Simulation summary

Q: What does HSE give for Cu adsorbed on free-standing monolayer 1T-HfS2?
A: The favored charge state with the Fermi energy at the gap centre is 1 e, the upper end of the range of stable charges is 1 e and the most negative stable charge state is 0.00 e.

Task: estimate the RPBE//rev-vdW-DF2 result for the reaction CH3OH* → CH2OH* + H* on Si-terminated IrSi(011) (axes b < a < c).
Answer: barrier height from the adsorbed reactant to the transition state 1.62 eV and transition-state energy referenced to the vapor-phase reactant 1.23 eV

Q: What does r2SCAN with HSE06 band edges + a polaron self-interaction correction give for Cl on O's site in monoclinic ZrO2 in P21/c (on the 4e site with 3 Zr + 1 O neighbours at a mean 2.21 Å) (remark: this method missed its lab check on levels)?
A: The zero-phonon energy for hole capture at a centre of charge 0 is 4.81 eV, the lattice relaxation energy for hole capture by the 0 charge state is 0.73 eV, the average vibrational quantum for hole capture by a center of charge 0 is 67 meV, the lower limit of the Huang-Rhys parameter for hole capture at q = 0 is 10.9, the classical activation energy for non-radiative capture of a hole by the defect with charge 0 is 5.72 eV and the PL band width W(300 K) for hole capture by the 0 state is 0.56 eV.

Task: estimate the r2SCAN+rVV10 result for one Ga atom on free-standing graphene with a six-atom hole (one ring) whose 6 rim atoms each carry one H (remark: not checked against measurements).
Answer: penetration barrier through the sheet from the landing site 1.77 eV

Task: estimate the r2SCAN ΔSCF result for the (H(i)–Sn(Ga)) defect complex in GaN (charge 0, atom: Sn with 1 H at 1.82 Å and 4 N at 2.08 to 2.11 Å, part of the defect) (remark: such values missed their lab check, which had only other elements).
Answer: Sn 3d core-level binding energy shift relative to substitutional Sn on the Ga site in charge state +1 -0.96 eV, Sn 3d initial-state CLS vs. Sn_Ga (q = +1) -0.91 eV and final-state relaxation contribution to the Sn 3d BE shift (reference: Sn on the Ga sublattice at charge +1) -0.05 eV

Q: What does HSE give for Ta on Si's site in diamond cubic Si in Fd-3m (charge -1, spin 1, about Td symmetry, nucleus: Ta with 4 Si at 2.49 Å, part of the defect and with the most spin)?
A: The Voronoi atomic spin population ρ is 1.245 electrons, the local s-channel spin population (PAW-sphere projection) is 0.221 electrons, the spin-up minus spin-down p occupation in the atom's PAW sphere is -0.002 electrons, the N_d↑ − N_d↓ in the atom's PAW sphere is 0.941 electrons and the N_f↑ − N_f↓ in the atom's PAW sphere is -0.001 electrons.

Q: What does rev-vdW-DF2 give for TaCl2* → TaCl* + Cl* on the N-terminated ε-TaN(10-11) surface (remark: this method puts whole depositions too far uphill)?
A: The reaction energy with each species adsorbed separately is -0.27 eV.

Task: estimate the ωB97X-D3(BJ) result for gaseous ZnI2⁺ (doublet, cation of: zinc diiodide).
Answer: zero-point vibrational energy (ZPVE) 0.035 eV

Q: What does GGA-PBEsol give for B at the Σ5(001) twist GB in fcc Rh (1.38 solute atoms per nm²) (remark: the same calculation in r2SCAN missed its lab check)?
A: The segregation energy at the most favorable segregation site, referenced to the lowest-energy bulk Rh site (negative means segregation is favorable) is -1.10 eV.

Q: What does GGA-PBEsol give for Ti_3 on O-terminated TiN(111), O filling every site of the next N layer (lowest form found, unreacted with the surface) (remark: the same calculation in r2SCAN+rVV10 missed its lab check; its magnetic state differs between methods; an idealized termination)?
A: The cluster binding energy per atom vs. separated adatoms on the surface (positive = bound) is -0.65 eV, the detachment energy of one atom to an isolated adatom is -0.90 eV, the formation energy per atom relative to the bulk metal is 0.14 eV and the E_b = (E_slab + n E_atom − E_cluster/slab)/n is 5.68 eV.

Q: What does harmonic transition-state theory on r2SCAN+rVV10//rev-vdW-DF2 give for CH3NH2(ads) → CH3(ads) + NH2(ads) on RuAl(100) with Al termination (remark: the same calculation in rev-vdW-DF2 missed its lab check on barriers)?
A: The log₁₀(k_−1/s⁻¹), reverse step, per site with θ = 1 for each reacting adsorbate, T = 300 °C is -10.5 and the log10 γ at 300 °C, γ = reaction probability per gas-surface collision is -8.9.

Q: What does LAK on r2SCAN geometries give for a Zn atom (bonded to 4 O; to 5 O without the defect; 3.41 Å from the defect) at an O vacancy (charge +2; the missing O was bonded to 2 In and 1 Zn; nearest metals Zn at 2.0 Å, In at 2.4 Å, In at 2.6 Å, In at 3.1 Å and Zn at 3.1 Å) in amorphous In-Ga-Zn oxide (In:Ga:Zn = 4:2:3) (remark: such values missed their lab check; a learned potential made the glass)?
A: The ⁶⁷Zn quadrupole coupling constant (C_Q) is 19.4 MHz.

Q: What does r2SCAN+rVV10//rev-vdW-DF2 give for solid Cr(C5H4Me)2 (molecular crystal, space group P21/c, 4 formula units per primitive cell) (remark: the same calculation in rev-vdW-DF2 missed its lab check on differences between like compounds)?
A: The static energy of sublimation ΔE_sub, phonons and molecular vibrations excluded is 98.5 kJ/mol and the ΔH_subl at 298 K (est., static energy less 2RT) is 93.6 kJ/mol.

Q: What does HSE06 on r2SCAN+rVV10 geometries give for the polar Pca2₁ phase of ZrO2 with 3.12 cat.% Ca and compensating vacancies on 1.56% of O sites ((111) film at -1% biaxial strain, one quasi-random Zr31CaO63 cell, uniform polarization reversal through the tetragonal structure) (remark: not checked against measurements)?
A: The switching barrier E_b is 32.3 meV per formula unit.

Q: What does RPBE-D3//r2SCAN+rVV10 give for SiH3(NiPr2) on the bare p(2×2)-reconstructed Ge(100) surface with buckled dimers (coverage 0.78 per nm², intact) (remark: the same calculation in r2SCAN+rVV10 missed its lab check)?
A: The E_slab+ads − E_slab − E_ads,free is -0.69 eV.

Q: What does r²SCAN give for interstitial H in a-InGaZnO4 cooled at a rate of 270 K ps⁻¹ (charge -1, as a hydroxyl whose O is bonded to Zn at 2.03 Å, Zn at 2.05 Å, In at 2.21 Å, with the next O 2.58 Å from H) (remark: a learned potential made the glass; this method's wavenumbers just missed their lab check)?
A: The O-H stretching frequency in the harmonic approximation is 3710 cm^-1, the O-H bond length is 0.968 angstrom and the Bader charge of H is 0.57 e.

Q: What does r2SCAN+rVV10 give for one H2O molecule in densified amorphous SiO2 network (at one cell's bottleneck, in a ring of 10 Si and 10 O atoms, centred 1.91 Å from the nearest atom of the undisturbed glass, closest contact H to O 1.69 Å, at the transition state) (remark: the glass is a bond-switching model)?
A: The sum of the net Bader charges of the molecule's atoms is -0.01 e, the largest bond distance within the molecule is 0.970 angstrom, the largest shift in position of a host atom is 0.48 angstrom and the glass strain energy is 0.87 eV.

Task: estimate the r2SCAN with a full core hole result for an O atom (of a hydroxyl; neighbours Ga at 1.99 Å (which has 5 O), Ga at 2.00 Å (4 O), In at 2.44 Å (6 O); H at 0.970 Å; 0.97 Å from the defect) at interstitial H (charge +1; as a hydroxyl; nearest metals Ga at 2.5 Å, Ga at 2.6 Å, In at 2.9 Å, In at 3.3 Å and Zn at 3.5 Å) in amorphous In-Ga-Zn oxide (In:Ga:Zn = 1:3:2) (remark: such values missed their lab check; a learned potential made the glass).
Answer: O K-edge XAS onset shift vs. the same atom in the defect-free structure 1.88 eV and shift in the center of gravity of the O K-edge absorption relative to the same atom without the defect 0.72 eV

Q: What does harmonic transition-state theory on rev-vdW-DF2 give for the reaction Al(CH3CH(CH2)CH3)2(EtCp)* → Al(CH3CH(CH2)CH3)2* + (EtCp)* on Al/Co-terminated CoAl(110) (remark: this method missed its lab check on barriers; the program warned about an electronic state)?
A: The log10 k_f(200 °C) in s⁻¹ is 7.2, the log10 k_f(300 °C) in s⁻¹ is 8.3 and the log10 k_f(400 °C) in s⁻¹ is 9.0.

Task: estimate the ωB97M-V/C-PCM//B3LYP-D4 result for the formation of SiH2F(OH) and SiH4 from HF and SiH2(OH)(SiH3) in aqueous solution (undissociated molecules at 1 mol/L in pure water, no explicit solvent) (remark: checked against only a few measurements).
Answer: Gibbs free energy change for the reaction at 25 °C -154.7 kJ/mol

Task: estimate the r²SCAN result for 1/2[1-10](111) slip in MgO in No. 225.
Answer: magnitude of the slip displacement vector 2.973 angstrom

Task: estimate the r2SCAN+rVV10 result for an F atom (bonded to Al of the surface; 2.3 Å above the adsorbate-free surface's top heavy atom) of reacted WF6 (split into F4W (on Al and O) and 2 × F (on Al)) on bare α-Al2O3(0001) (coverage 0.73 per nm²) (remark: other products may be lower).
Answer: F–Al bond length to the surface 1.65 angstrom

Task: estimate the PBE0-D3(BJ) result for the gas-phase reaction La(acnac)3 → La(acnac)2 + acnac (acnac: 4-methylamino-3-penten-2-onato) (remark: not checked against measurements; the functionals disagree widely).
Answer: ΔH_diss(298 K) of the bond 441.5 kJ/mol and ΔrS(298 K, 1 bar) 208 J/(mol K)

Q: What does PBE0-D3(BJ) give for the gas-phase reaction SnH3Br → SnH2Br + H?
A: The ΔH_diss(298 K) of the bond is 296.2 kJ/mol and the ΔrS(298 K, 1 bar) is 125 J/(mol K).

Q: What does r²SCAN give for an In atom (bonded to 5 O; 3.52 Å from the defect) at an O vacancy (charge 0; the missing O was bonded to 1 In and 2 Ga; nearest metals Ga at 2.0 Å, In at 2.0 Å, Ga at 2.7 Å, Ga at 3.2 Å and In at 3.5 Å) in non-crystalline In-Ga oxide of metal composition In:Ga = 3:1 (remark: such values missed their lab check, which had only other elements; a learned potential made the glass)?
A: The ¹¹⁵In NQCC (C_Q) is -195 MHz and the quadrupolar asymmetry parameter η_Q is 0.53.

Q: What does scalar-relativistic Hartree-Fock give for the cadmium–lanthanum neutral-atom pair in isolation (lowest electronic state found, head-on collision, by centre-of-mass energy) (remark: not checked against measurements)?
A: The r_min at 1000 eV is 0.736 angstrom and the r_min at 3000 eV is 0.531 angstrom.

Task: estimate the HSE06-D3(BJ)//r2SCAN+rVV10 result for the reaction O-H* + MoCl5 → O-MoCl4* + HCl at a full inhibitor layer of bis(dimethylamino)dimethylsilane (bound by SiMe2(NMe2)2 + H* → SiC4H12N* + C2H7N; 2.0 per nm²), less one molecule per cell, on amorphous TiO2 with 4.1 OH per nm² (1.46 nm² cell) (remark: not checked against measurements; one patch of a glass that a learned potential made).
Answer: ΔE_TS (vs. separated reactants) -0.61 eV, activation energy from the adsorbed state 1.04 eV, transition-state destabilization by the inhibitor (positive if raised), inhibited minus uninhibited surface at their respective best sites 0.51 eV, reaction energy from the separated reactants to the adsorbed products -1.63 eV and ΔE_rxn (separated reactants → separated products) -1.22 eV

Task: estimate the PBEsol on rescaled r2SCAN geometries result for B trapped at a vacancy of Al in RhAl in Pm-3m (remark: not checked against measurements).
Answer: log10 of the vacancy concentration per host atom required to trap 50% of the B at 100 °C -42.3, log10 of the vacancy concentration per host atom required to trap 50% of the B at 400 °C -24.0 and log10 of the vacancy concentration per host atom required to trap 50% of the B at 800 °C -15.6

Task: estimate the LDA on r2SCAN geometries result for the coherent twin boundary on (111) in ZnSe in F-43m (a rotation twin, under 3% tensile strain along the plane's normal, counting the work against that constant stress).
Answer: electron potential-energy step across the fault, towards the cation face -0.001 eV

Task: estimate the rev-vdW-DF2 result for BHOH adsorbed on the Ru(0001) surface (remark: a bond is so stretched that an adsorbate may be little more than its pieces).
Answer: minimum adsorbate–surface B–Ru distance 2.09 angstrom, minimum adsorbate–surface H–Ru distance 1.67 angstrom, B–O bond length in the adsorbate 1.36 angstrom and O–H bond length in the adsorbate 0.97 angstrom

Q: What does DFT-LDA give for the polar Pca2₁ phase of ZrO2 with 3.12 cat.% Sr and compensating vacancies on 1.56% of O sites ((111) film at +1% biaxial strain, one quasi-random Zr31SrO63 cell, uniform polarization reversal with oxygen crossing the cation planes, through Pbcm) (remark: not checked against measurements)?
A: The switching barrier E_b is 137.3 meV per formula unit, the energy offset of the reversed-polarization state from the starting state, without dopant migration is 0.0 meV per formula unit and the c-axis spontaneous polarization, half the polarization change on switching is 66.0 μC/cm².

Task: estimate the RPBE//rev-vdW-DF2 result for the Ir(CH2CHCHCH2) + O → Ir(CH2CHCCH2) + OH reaction with all species adsorbed on Ir(111).
Answer: reaction barrier referenced to the separately adsorbed reactants 1.98 eV